Simulation summary

HSE06 predicts that orthorhombic platinum dibismuthide (relaxed using the r2SCAN functional, a the shortest axis and c the longest) (remark: without dispersion, so weakly bound layers or chains may lie too far apart) has a ballistic conductance per unit area across the (001) plane of 0.182 ×10¹⁵ S/m², a ballistic conductance per unit area across the (100) plane of 0.168 ×10¹⁵ S/m², a ballistic conductance per unit area across the (010) plane of 0.175 ×10¹⁵ S/m², a ballistic conductance per unit area across the (110) plane of 0.167 ×10¹⁵ S/m², a ballistic conductance per unit area across the (101) plane of 0.173 ×10¹⁵ S/m² and a ballistic conductance per unit area across the (011) plane of 0.181 ×10¹⁵ S/m². transition-state theory on r2SCAN+rVV10 predicts that tetrakis(ethylmethylamido)hafnium adsorbed on a full inhibitor layer of butanal (bound by butanal → C4H7O* + ½ H2; 3.8 per nm²) on bare Ru(0001) surface (in-plane cell area 1.57 nm²) (remark: not checked against measurements; with estimated vibrations) has a log10 k_des (k_des in s⁻¹) for desorption of the intact molecule at 150 °C of 11.7. harmonic transition-state theory on RPBE//rev-vdW-DF2 predicts that the step NH3* + O* → NH2* + OH* on NbSi2(10-12) with Si termination (remark: the barrier may be too low, as DFT didn't follow the whole path) has a log10 of the backward rate constant in site⁻¹ s⁻¹ at 300 °C and unit coverages of 5.9. r2SCAN+rVV10 predicts that single Mn atom on freestanding graphene with a divacancy reconstructed into three pentagons and three heptagons (where the atom settles on the sheet) (remark: this method missed its lab check) has a vertical distance from the sheet midplane of 2.09 Å. scalar-relativistic r2SCAN predicts that an isolated pair of neutral P and Kr atoms (lowest electronic state found, relative to the separate atoms) (remark: not checked against measurements) has an interaction energy ΔE_int at 3 Å of 0.238 eV, an interaction energy ΔE_int at 3.25 Å of 0.096 eV and an interaction energy ΔE_int at 3.5 Å of 0.032 eV. rev-vdW-DF2 gives the (110) surface plane of pentamolybdenum trisilicide (Mo5Si3) [I4/mcm, No. 140] (outer planes as cut: Mo2Si2/Mo2/Si/Mo2 at depths of 0.0/1.4/2.3/2.4 Å, axes: 9.7 × 9.7 × 4.9 Å) (remark: not checked against measurements) an E_vac − EF of 4.79 eV. LDA predicts that perovskite SrHfO3 with 1 Ca substituting for Hf and 1 O vacancy per 8 formula units (minimum-energy configuration among those sampled, fully optimized, P1 symmetry, a ≤ b ≤ c in pseudocubic notation) (remark: not checked against measurements; the cell is polar, so this may be a frozen ferroelectric's response; includes local shifts around the defects) has an ionic polarization calculated from formal charges of 4.7 μC/cm2. r2SCAN predicts that polar orthorhombic (Pca21) Hf0.5Zr0.5O2 with Ti on 6.25% of the cation sites ((111) film at -3% biaxial strain, one quasi-random Hf15Zr15Ti2O64 cell) (remark: not checked against measurements) has a mean static dielectric constant at fixed strain of 23.7, an εzz^S (static, z along the film normal) of 26.1, an average high-frequency dielectric constant ε∞ of 5.02, a static dielectric constant along the long a axis at fixed strain of 20.5, a static dielectric constant along b at fixed strain of 25.0 and a κ along the polar axis c (static, fixed strain) of 25.7. scalar-relativistic LDA predicts that an isolated neutral Re–Re atom pair (lowest-energy state found, classical scattering from the repulsive branch, as a function of c.m. collision energy) (remark: not checked against measurements) has a σm at 100 eV of 4.97 Å², a σm at 300 eV of 3.48 Å², a σm at 1000 eV of 2.14 Å² and a σm at 3000 eV of 1.28 Å². r2SCAN-D4//ωB97X-D3(BJ) gives the gas-phase abstraction pathway from SnCl2 + SiH3 to SnCl + SiH3Cl a ΔH of reaction at 298 K of -42.4 kJ/mol. PBEsol ΔSCF on r2SCAN+rVV10 geometries predicts that a C atom (in C6H18HfN3; bonded to 3 H and N; one of 6 alike) of the adsorbed product of the step N-H* + HfCp(NMe2)3 → N-Hf(NMe2)3* + CpH on Si3N4(0001) (β phase, NH2: 6.0 nm⁻², NH: 6.0 nm⁻²) (surface coverage 0.67 nm⁻²) (remark: not checked against measurements; the product may have lower forms) has a C 1s CLS (reference: C bonded to 3 H and 1 N in CpHf(NMe2)3 gas) of -1.53 eV. r2SCAN+rVV10 gives AlN, layered hexagonal, buckling suppressed by constraint, cation-site dopants Zn (8.33%) and Si (8.33%) (fully relaxed Al40Zn4Si4N48 supercell, one special quasi-random structure) an ECN of N of 4.5 and a mean bond length around N of 1.935 Å. r2SCAN+rVV10 gives AlCl3 adsorbed on α-cristobalite SiO2(101) with 4.9 OCH3 per nm² (intact molecule, surface coverage 0.61 nm^-2) (remark: not checked against measurements; counts from the monomer, though the vapour can be largely dimers; at best metastable, as a reacted form is lower in r2SCAN+rVV10) a ΔE_ads (negative means binding) of -1.64 eV. transition-state theory on optB88-vdW//r2SCAN+rVV10 predicts that BCl3 adsorbed on bare Ge(100), with buckled dimers (p(2×2)) (1.28 nm² cell, gas at 10 Pa) (remark: not checked against measurements; the adsorbed molecule has a nearly broken bond) has a log10 θeq of the intact molecule at 250 °C, neglecting reactions of -3.9. ωB97M-V//r2SCAN+rVV10 gives the reaction EtOH → OEt* + H* (by O-H scission; EtOH = ethanol) on hydroxylated monoclinic ZrO2(-111) with 4.5 bridging OH nm⁻² (in-plane cell area 1.33 nm²) (remark: r2SCAN+rVV10 missed its lab check on barriers; a lower path may exist) an apparent barrier (transition state vs. separated reactants) of -0.77 eV. ωB97M-V//ωB97X-D3(BJ) gives gaseous GeF2Cl2 (name: dichlorodifluorogermane) a cation relaxation energy (E_relaxed − E_neutral geometry) of -0.64 eV and a ΔE_relax (anion, neutral geometry → anion geometry) of -1.54 eV. HSE06 on r2SCAN geometries predicts that an Co atom inserted into amorphous Al2O3 (Fermi level at the middle of the band gap) (remark: not checked against measurements; a learned potential made the glass) has an equilibrium charge state of 2 e. ωB97M-V//ωB97X-D3(BJ) gives gaseous IrS (name: iridium monosulfide) a contribution of iridium 6s atomic orbitals to the molecular orbital that loses an electron on vertical ionization of 49 %, a contribution of iridium 5d atomic orbitals to the molecular orbital that loses an electron on vertical ionization of 41 %, a contribution of sulfur 3p atomic orbitals to the molecular orbital that loses an electron on vertical ionization of 10 % and a r_rms of the orbital vacated on vertical ionisation of 1.5 Å. r2SCAN gives iron-doped Hf0.5Zr0.5O2, monoclinic P21/c polymorph, 6.25% cation-site substitution, 1.56% of O sites vacant as compensation (fully relaxed Hf15Zr15Fe2O63 supercell, one special quasi-random structure) (remark: not checked against measurements) a smallest of the three pseudocubic lattice parameters of 5.133 Å, an intermediate pseudo-cubic cell parameter of 5.180 Å and a long-axis lattice parameter of the pseudocubic cell of 5.309 Å. r2SCAN gives an O atom (bonded to 2 Ga and 2 Zn; 3.45 Å from the defect) at interstitial H (charge -1; as a hydroxyl; nearest metals Zn at 2.3 Å, Zn at 2.4 Å, Ga at 2.4 Å, Zn at 2.7 Å and Zn at 2.9 Å) in a-In–Ga–Zn–O with cation ratio In:Ga:Zn = 1:3:6 (remark: not checked against measurements; a learned potential made the glass; metals trap two of the electrons, and in HSE06 such forms are almost never as stable as charge +1; without the cell's charged background, about 0.2 eV higher per unit of positive charge; with the core hole its sign may differ) an initial-state O 1s binding energy relative to the average for oxygen in the defect-free film of 0.54 eV and a ΔEB(O 1s, initial state) with respect to the same site in the defect-free cell of 0.14 eV. HSE06 predicts that the Σ53 (6-41)[11-2] symmetric tilt grain boundary in diamond-cubic Si (remark: not checked against measurements; may depend on the cell's size) has a GBE (grain boundary energy) of 0.546 J/m2. r2SCAN predicts that an O atom (neighbours Zn at 1.92 Å (which has 4 O), Zn at 1.97 Å (5 O), Zn at 2.07 Å (5 O), In at 2.13 Å (5 O); 2.47 Å from the defect) at interstitial H (charge 0; as H on metal; nearest metals Zn at 1.8 Å, Ga at 2.0 Å, Zn at 2.7 Å, In at 3.1 Å and Ga at 3.1 Å) in amorphous InGaZnO4 cooled from the melt at 270 K/ps (remark: a learned potential made the glass; the structure isn't a minimum in HSE06; this form is never the stable one in HSE06) has a l = 0 component of the spin population in the atom's PAW augmentation sphere of 0.003 electrons and a p-electron spin moment of the atom within its PAW sphere of 0.074 electrons. r2SCAN-D4//ωB97X-D3(BJ) gives the gas-phase dissociative ionization e⁻ + GeCl3(OiPr) → GeCl3 + OiPr⁺ (rearranged) + 2 e⁻ (remark: not checked against measurements) a thermodynamic energy threshold E_thr at 0 K of 9.14 eV. r2SCAN gives an In atom (bonded to 5 O; to 6 O without the defect; 3.84 Å from the defect) at an O vacancy (charge +2; the missing O was bonded to 3 In; nearest metals In at 2.5 Å, In at 2.9 Å, In at 3.2 Å, In at 3.6 Å and In at 3.8 Å) in amorphous form of In2O3 (remark: not checked against measurements; a learned potential made the glass; includes a lasting rearrangement of the glass; without the cell's charged background, about 0.2 eV higher per unit of positive charge; with the core hole its sign may differ) an initial-state In 1s binding energy relative to the average for indium in the defect-free film of 0.39 eV and a ΔEB(In 1s, initial state) with respect to the same site in the defect-free cell of 0.29 eV. PW6B95-D3(BJ)//ωB97X-D3(BJ) gives the gas-phase reaction Si(OCH3)3(CH2CH2CH3) + Si(OH)(NH2)3 → Si(NH2)3(OSi(OCH3)2(CH2CH2CH3)) + CH3OH (second reactant: a molecular model of a silanol on nitride; surface modeled: silicon nitride) (remark: not checked against measurements) a ΔH‡ (298 K, singlet path, vs. separated reactants) of 70.5 kJ/mol. detailed balance with unit sticking on RPBE//rev-vdW-DF2 predicts that the AlHCl2 adsorbate on Ni(111) (remark: the same calculation in rev-vdW-DF2 missed its lab check on binding energies; some starts fell apart, so it may be short-lived) has a log10 of the desorption rate constant in s⁻¹ at 200 °C of 10.1, a log10 of the desorption rate constant in s⁻¹ at 300 °C of 11.1 and a log10 of the desorption rate constant in s⁻¹ at 400 °C of 11.8. ωB97M-V//r2SCAN+rVV10 predicts that the reaction Hf* + 4 F* + 3 C2H6(g) → Hf vacancy + HfF(C2H5)3(g) + 3 HF(g) at a top Hf atom (originally bonded to already come out onto the surface, 6.3 Å from its site, and has 6 F) on surface-fluorinated monoclinic HfO2(-111) (F coverage: 18.3 atoms/nm²) (on a reconstructed surface, cell area 1.31 nm²) (remark: r2SCAN+rVV10 missed its lab check on which materials etch; the surface has many rebuilt forms, and lower ones may exist; the surface is metastable, as it has a lower form) has a total reaction energy per atom removed of 10.26 eV. r2SCAN predicts that H_i in aluminum arsenide (AlAs) (charge state +1) (remark: rough, as an atom is too loosely held to be harmonic) has an on-site spring constant k_min of hydrogen in the most compliant direction of 0.3 eV/Å², an on-site IFC of H (intermediate axis) of 0.3 eV/Å² and an on-site spring constant k_max of hydrogen in the direction of greatest stiffness of 16.5 eV/Å². r2SCAN gives an added V atom in a-SiO2 (charge state +1, EF at midgap, averaged over the lowest-energy site of each cell) (remark: not checked against measurements; a learned potential made the glass) an E_sol vs. bulk V of 1.95 eV and a solution energy relative to a free V atom of -2.70 eV. ωB97M-V/SMD//B3LYP-D4 with no outer waters and a literature proton hydration energy gives [Sb(C2O4)(OH)(H2O)] = [Sb(C2O4)(OH)2]⁻ + H⁺ in aqueous solution (ligand, in any protonation state: oxalate) (remark: this method missed its lab check; the method's mean absolute error on like measurements is 4.1 log units) a −log Ka at 25 °C of 0.9 and a standard Gibbs energy of reaction (ΔrG°) at 25 °C of 5.0 kJ/mol. ωB97M-V/SMD//B3LYP-D4 with no outer waters predicts that [BaF(OH)(H2O)7] dissolved in water (distorted tricapped trigonal prismatic, singlet) has an IAO partial charge of Ba of 1.84 e, a fluorine ligand partial charge from intrinsic atomic orbital analysis of -0.80 e, an average IAO charge per water ligand of -0.03 e, a hydroxide ligand IAO charge of -0.82 e and a q_IAO(most positive H) of 0.423 e. scalar-relativistic r2SCAN predicts that an isolated Ca⁰–Ni⁰ atom pair (head-on approach along the lowest potential curve found, at the stated c.m. energy) (remark: not checked against measurements) has a minimum internuclear distance at a collision energy of 1000 eV of 0.507 Å and a minimum internuclear distance at a collision energy of 3000 eV of 0.3395 Å.